First-principles data

crystal & case & functional & nearest Mo neighbor distance of the Ar solute [angstrom] & net atomic charge of the Ar solute (Bader) [e] & V_Voronoi of the Ar solute [Å3] \\
\hline
Ar at the bcc Mo Σ13 (431)[-111] symmetric tilt boundary & most stable site, solute coverage of 1 atom per 1.01 nm² & DFT-r2SCAN & 2.56 & -0.22 & 19.2 \\